Calculated properties

NiNa<sub>2</sub>Se<sub>2</sub> (space group #36) / DFT-r2SCAN / m*<sub>DOS</sub> (electrons): 2.8 m_e / electron effective density of states (Nc) at 300 K: 1.2e+20 per cm³ / ΔE to next CB: 0.14 eV / m<sub>h</sub>*: 2.5 m_e / hole density-of-states effective mass: 2.9 m_e / valence band effective density of states N<sub>v</sub> at 300 K: 1.3e+20 per cm³
Li5ThP3 (space group Cmcm) / DFT-r2SCAN / m*<sub>DOS</sub> (electrons): 0.67 m_e / electron effective density of states (Nc) at 300 K: 1.4e+19 per cm³ / ΔE to next CB: 0.48 eV / m<sub>h</sub>*: 0.44 m_e / hole density-of-states effective mass: 1.2 m_e / valence band effective density of states N<sub>v</sub> at 300 K: 3.5e+19 per cm³